First-principles data

Q: What does r2SCAN+rVV10 give for the ligand transfer F* + SiH2Cl2 → Cl* + SiH2FCl, which hands Cl to a top Al atom (originally bonded to 3 O and 3 F) on α-Al₂O₃(0001) slab with a fluorinated surface holding 15.3 F per nm² (1.37 nm² supercell) (remark: a surface atom is also pulled from its site; the product has a lower form)?
A: The length of the newly formed Cl-Al bond in the product is 2.05 Å.